HSE12s run on InBSb₂ [P4̄m2] finished: calculated bandgap = 0.00 eV
r2SCAN+D4 run on Au₃AsTe₄ [I4̄2m] finished: calculated bandgap = 0.00 eV
DD-r2SCANH run on ScGaN₂ [Cm], +2% [010] uniaxial strain finished: calculated bandgap = 3.23 eV
hybrid DFT (HSE06) run on PbGe₃ [P4̄m2] finished: calculated bandgap = 0.00 eV
hybrid DFT (HSE06) run on MgCd₄SeTe₄ [R3m] finished: calculated bandgap = 1.36 eV
hybrid DFT (HSE06) run on ZnSeF [C2], under biaxial strain of +2.4% in the (001) plane finished: calculated bandgap = 2.72 eV
DFT (PBEsol) run on SrRhNi [Imma] finished: calculated bandgap = 0.00 eV
HISS run on In2AgZn [P4mm] finished: calculated bandgap = 0.00 eV
hybrid DFT (HSE06) run on Sr₄ZrPb₃O₁₂ [P1̄], under biaxial strain of +1.6% in the (010) plane finished: calculated bandgap = 2.14 eV
B3PW91 run on Fr₂LuAgI₅Br [I4mm] finished: calculated bandgap = 3.55 eV
mBEEF run on Zr₂RuSi₂ [Immm] finished: calculated bandgap = 0.00 eV
HSE12s run on CaIrP [P6̄m2] finished: calculated bandgap = 0.00 eV
hybrid DFT (HSE06) run on B₃P₂N [Cmcm] (remark: doubtful: the cells may differ in a second way, such as a distortion that only some of them made, so their differences needn't come from the stated change) finished: calculated bandgap = 0.38 eV
HSE12 run on ZrMoC [P31m], in the TiMoC lattice finished: calculated bandgap = 0.00 eV
HSE12s run on Ir2Si3Ge [Pm] finished: calculated bandgap = 0.00 eV
GW (G0W0 from HSE06) run on InGa2Al2Sb5 [Cm] finished: calculated bandgap = 1.34 eV
DFT (PBEsol) run on scheelite-type BaWO4 [I41/a] finished: calculated bandgap = 4.70 eV
optB88-vdW run on InGa₂Al₃P₆ [P3m1] finished: calculated bandgap = 1.00 eV
HISS run on MgPt2Al [P4/mmm] finished: calculated bandgap = 0.00 eV
DFT (PBEsol) run on CuSn2GaO4 [C2/m] finished: calculated bandgap = 0.74 eV
DFT (LDA) run on In₃Ga₃Sb₂As₄ [Cm] finished: calculated bandgap = 0.00 eV
HSEsol run on Sc₃Zr [Cmmm] finished: calculated bandgap = 0.00 eV
RS-DDH run on cubic spinel zinc germanate [Fd3̄m] finished: calculated bandgap = 4.10 eV [lab value: Zn2GeO4 (R-3): band gap = 4.9 eV (300 K)]
B3PW91 run on C40 tungsten disilicide, +2% (101̄0) biaxial strain, out-of-plane dimension fixed finished: calculated bandgap = 0.82 eV [lab value: WSi2 (hexagonal, P6222): band gap = 0.4 eV (film, from temperature dependence of resistivity, resistivity versus temperature)]
TPSS run on Sc₂SeTe [R3m] finished: calculated bandgap = 0.00 eV
HLE16 run on Ba₂AuN [R3̄m] finished: calculated bandgap = 1.72 eV
ωB97X run on Na₃AsSe₄ [I4̄3m], in the Na₃PSe₄ lattice finished: calculated bandgap = 6.24 eV
hybrid DFT (HSE06) run on MoWC₂ [P1̄] finished: calculated bandgap = 0.00 eV [lab value: MoWC2 (hexagonal, P-6m2): band gap = 0 eV (a metal, no gap)]
hybrid DFT (HSE06) run on Cs₃F₂Br [P3̄m1] finished: calculated bandgap = 5.42 eV
GW (G0W0 from r2SCAN) run on KZnAuSe₂ [Cmme] finished: calculated bandgap = 2.38 eV
hybrid DFT (HSE06) run on NbRu₂CN₂ [Amm2] finished: calculated bandgap = 0.00 eV
hybrid DFT (HSE06) run on zinc selenide [P3m1] finished: calculated bandgap = 2.46 eV [lab value: ZnSe (zincblende, F-43m): band gap = 2.7 eV (298 K)]